Calculated properties

| compound | space group | theory | phonon-limited resistivity at 300 K along the best direction [μΩ cm] | ratio of the highest to the lowest resistivity by direction | phonon-limited resistivity at 77 K by Ziman's formula [μΩ cm] | rise of the phonon-limited resistivity with temperature at 300 K [% per K] | Drude lifetime of the electrons at 300 K [fs] | plasma energy in PBEsol [eV] |
|---|---|---|---|---|---|---|---|---|
| tetragonal ScPdAl5 | #123 | PBEsol | 9.33 | 2.16 | 1.25 | 0.39 | 16.4 | 5.13 |